First-principles data

Within PET-OMat-S (machine-learned potential), ZrTiWN3 (space group P3m1) is found to have a formation energy of -1.2 eV per atom.
Within DFT (PBE), Cu2NF (space group P-4m2) (+1.5% biaxial strain in the (001) plane) is found to have a density of states within about 0.2 eV of the Fermi energy of 0.348 states/eV per atom, a Fermi-surface average of v_F of 3.371 10⁵ m/s, an E_strained − E_unstrained of 2.285 meV per atom and an average in-plane stress (σ_xx + σ_yy)/2 (tensile > 0) of 2.035 GPa.
Within DFT (PBEsol), Ni2Cu (space group I4/mmm) (-1% equibiaxial strain in (001)) is found to have a lattice strain Δd/d_0 of the (001) planes of 1.294 %.
ScGaN2 (space group P2/m) was studied in DFT (PBEsol), where its formation energy equals -1.1 eV per atom.